[transition-state theory on rev-vdW-DF2//r²SCAN+rVV10] amorphous WO3 with 4.1 OH per nm² (a model of tungsten's native oxide), reaction O-[C4H13NSi]* + MoO2Cl2 → O-MoOCl2(O[C4H13NSi])* at a full inhibitor layer of bis(dimethylamino)dimethylsilane (bound by SiMe2(NMe2)2 + 2 H* → SiC4H13N* + C2H7N; 2.0 per nm²), less one molecule per cell,, 1.46 nm² cell, gas at 10 Pa (remark: not checked against measurements; one patch of a glass that a learned potential made; with estimated vibrations): log10(k/s⁻¹) from the adsorbed state at 400 °C = -0.2
[DFT-LDA] ZB Ga₀.₇₅Sc₀.₂₅N containing 4.17% lutetium (cation basis), stress-free, one quasi-random Ga34Sc12Lu2N48 cell (remark: not checked against measurements): total energy difference with respect to the wurtzite phase = 56.5 meV per formula unit